Simulation summary

When the ordered Hf$_{0.25}$Ti$_{0.75}$ (110) surface (space group P4/mmm, #123) (6.4 Å film) is calculated with MACE-MPA-0 (machine-learned potential), the surface energy is 1.54 J/m2.

We ran DFT-PBEsol on Hf3Nb2Al3 (space group P63/mcm) and found that its density of states within about 0.4 eV of the Fermi level is 0.719 states/eV per atom.

We ran optB88-vdW on TiSnSi2O8 (space group P3m1) and found that its hole mass (harmonic mean over directions) is 1.691 m_e.

When the aluminum arsenide (110) surface (18.1 Å film) is calculated with hybrid DFT (HSE06), the ionization energy is 5.81 eV. In the lab, AlAs (F-43m) shows an ionisation energy of 6 eV.